According to RPBE on rescaled r²SCAN geometries, cleavage along a (100) plane doped with Zn at Mo sites in Mo (Im-3m, #229) (zinc sheet concentration 2.52/nm², equivalent to 1 in every 4 primitive planar cells, neutral supercell, split at an interlayer distance of 1.58 Å) (remark: the same calculation in r2SCAN missed its lab check; may be of another magnetic state) has a change in relaxed work of separation per Zn atom (bulk-to-surface segregation energy, negative if embrittling) of -1.92 eV and a change in relaxed work of separation ΔW_sep/W_sep,0 relative to the pure crystal of -12.8 %.